PBE run on RuFeSi4 (No. 123) finished: DOS within ~0.2 eV of E_F = 0.620 states/eV per atom
PBEsol run on HfZr2CN2 (No. 107), (001) biaxial strain, ε = +1.6% finished: DOS within ~0.2 eV of E_F = 0.279 states/eV per atom
PBEsol run on CuCd (No. 221), (001) biaxial strain, ε = +0.5% finished: DOS within ~0.2 eV of E_F = 0.257 states/eV per atom, Fermi-surface average of v_F = 13.99 10⁵ m/s, strain energy per atom = 0.343 meV atom⁻¹, average in-plane normal stress (+ tensile, − compressive) = 0.581 GPa
LDA run on TiVGe2Si2 (No. 22), -1.6% [100] uniaxial strain finished: DOS within ~0.2 eV of E_F = 0.368 states/eV per atom
PBE run on AuAgAl (R3m), +1.2% shear strain between [0001] and [11-20] finished: DOS within ~0.2 eV of E_F = 0.268 states/eV per atom, Fermi-surface average of v_F = 10.52 10⁵ m/s, strain energy per atom = 0.252 meV atom⁻¹, τ_shear = 0.409 GPa
AM05 run on gold (No. 225) finished: DOS within ~0.2 eV of E_F = 0.276 states/eV per atom, Fermi-surface average of v_F = 13.81 10⁵ m/s, C11 = 178.2 GPa, C12 = 157.0 GPa; vs measured: C11 = 186 GPa (fcc), C12 = 159 GPa (fcc)
PBEsol run on Ni3Sn3Bi (Cm) finished: DOS within ~0.2 eV of E_F = 0.495 states/eV per atom
PBE+D3(BJ) run on SnSSe (P-6m2), on the lattice of MoSSe finished: DOS within ~0.2 eV of E_F = 0.439 states/eV per atom
r²SCAN run on TaSnS4 (No. 65) finished: DOS within ~0.2 eV of E_F = 0.259 states/eV per atom
r²SCAN run on NbAu7 (Im-3m) finished: DOS within ~0.2 eV of E_F = 1.264 states/eV per atom
vdW-DF-cx run on PtReS4 (No. 10) finished: DOS within ~0.2 eV of E_F = 0.541 states/eV per atom
LDA run on WBiI (P-6m2) finished: DOS within ~0.2 eV of E_F = 0.863 states/eV per atom
PBEsol run on Nb4C3 (R3m) finished: DOS within ~0.2 eV of E_F = 0.437 states/eV per atom
LDA run on TaNi3 (I4/mmm), on the lattice of TaPd3 finished: DOS within ~0.2 eV of E_F = 0.505 states/eV per atom, Fermi-surface average of v_F = 3.561 10⁵ m/s, highest spin magnetic moment among all atomic sites = 0.000 Bohr magnetons
PBE run on TiPdSi2 (Pmn21), +1% uniaxial strain along [001] finished: DOS within ~0.2 eV of E_F = 0.413 states/eV per atom
LDA run on ZrTiSi2 (Pmmm) (remark: doubtful: the k-mesh, or the interpolation on it, may be too coarse) finished: DOS within ~0.2 eV of E_F = 0.502 states/eV per atom, Fermi-surface average of v_F = 4.694 10⁵ m/s
PBE run on CdZnSeTe (No. 160) finished: DOS within ~0.2 eV of E_F = 0.339 states/eV per atom, Fermi-surface average of v_F = 4.857 10⁵ m/s
revTPSS run on Ta2NbN3 (No. 174), (10-10) biaxial strain, ε_∥ = +2%, ε_⊥ = 0 (remark: doubtful: the average over energy may be far from the value at the Fermi level itself, and can even change the other way) finished: DOS within ~0.2 eV of E_F = 0.111 states/eV per atom
r²SCAN run on MnP-type platinum silicide, +1.5% [100] uniaxial strain finished: DOS within ~0.2 eV of E_F = 0.225 states/eV per atom
PBE run on Hf3MoN4 (No. 65) finished: DOS within ~0.2 eV of E_F = 0.233 states/eV per atom
LDA run on Nb2SC MAX phase finished: DOS within ~0.2 eV of E_F = 0.415 states/eV per atom
PBE+D3(BJ) run on MoVS4 (No. 187), (0001) biaxial strain, ε = -3.6% finished: DOS within ~0.2 eV of E_F = 0.381 states/eV per atom, degree of spin polarisation around E_F = -12.91 %, highest spin magnetic moment among all atomic sites = 0.401 Bohr magnetons, strain energy per atom = 36.42 meV atom⁻¹, average in-plane normal stress (+ tensile, − compressive) = -10.13 GPa
r²SCAN run on Pt5NiGe3Si (No. 38), shear strain of +2.25% between the [010] and [100] directions finished: DOS within ~0.2 eV of E_F = 0.392 states/eV per atom, strain energy per atom = 1.436 meV atom⁻¹, τ_shear = 1.324 GPa
r²SCAN+rVV10 run on PtTeSe (P3m1) finished: DOS within ~0.2 eV of E_F = 0.300 states/eV per atom, Fermi-surface average of v_F = 5.112 10⁵ m/s
RPBE run on rock-salt zirconium nitride (No. 225) finished: DOS within ~0.2 eV of E_F = 0.348 states/eV per atom, Fermi-surface average of v_F = 9.837 10⁵ m/s, Hill shear modulus = 142.2 GPa, polycrystalline Young's modulus (Hill) = 355.9 GPa, C11 = 501.5 GPa, C12 = 107.0 GPa; vs measured: shear modulus = 160 GPa, Young's modulus = 510 GPa (fcc), C11 = 471 GPa (rock salt), C12 = 88 GPa (rock salt)
PBE run on Ga2AlSbN2As2 (No. 156) finished: DOS within ~0.2 eV of E_F = 0.200 states/eV per atom
PBEsol+D3 run on copper gallium sulfide (No. 123), -0.8% [001] uniaxial strain finished: DOS within ~0.2 eV of E_F = 0.373 states/eV per atom, Fermi-surface average of v_F = 7.050 10⁵ m/s
PBE+D3(BJ) run on In2Ga2PBi3 (No. 25) finished: DOS within ~0.2 eV of E_F = 0.093 states/eV per atom
LDA run on ordered W0.5Mo0.5N (No. 164), (0001) biaxial strain, ε_∥ = +3%, ε_⊥ = 0 finished: DOS within ~0.2 eV of E_F = 0.477 states/eV per atom, Fermi-surface average of v_F = 6.744 10⁵ m/s
rev-vdW-DF2 run on Bi2IrCoO6 (No. 99) finished: DOS within ~0.2 eV of E_F = 0.556 states/eV per atom, degree of spin polarisation around E_F = -36.98 %, highest spin magnetic moment among all atomic sites = 1.079 Bohr magnetons
PBEsol run on diamond cubic tin, uniaxial strain ∥ [001]: +1.6%, transverse dimensions constant finished: DOS within ~0.2 eV of E_F = 0.073 states/eV per atom, strain energy per atom = 1.328 meV atom⁻¹, applied uniaxial stress (σ > 0 for tension) = 0.953 GPa
LDA run on ordered Ti0.5Zr0.5C (No. 123) finished: DOS within ~0.2 eV of E_F = 0.162 states/eV per atom, Fermi-surface average of v_F = 4.916 10⁵ m/s